First-principles data

| Crystal | Case | Functional | Remark | Elevation gain of the departing fragment at 14.41 fs [Å] | Elevation gain of the departing fragment at 26.91 fs [Å] | Elevation gain of the departing fragment at 43.64 fs [Å] | Elevation gain of the departing fragment at 61.62 fs [Å] | Elevation gain of the departing fragment at 79.62 fs [Å] | Elevation gain of the departing fragment at 104.89 fs [Å] |
|---|---|---|---|---|---|---|---|---|---|
| bare (001)-oriented monoclinic HfO$_{2}$, reconstructed | recoil ejection of Hf from the surface, kick along the outward normal to the Hf atom, which has 5 Hf-O bonds to the surface and lies 0.92 Å below the highest atom, 1.06 nm² cell at 0 K, one trajectory after a recoil of 15.09 eV, the departing fragment being the kicked atoms with any ligands that hung on them, less any that have broken away | r2SCAN molecular dynamics | may be off, as the trajectory didn't conserve energy well | 0.57 | 1.01 | 1.55 | 2.06 | 2.51 | 3.02 |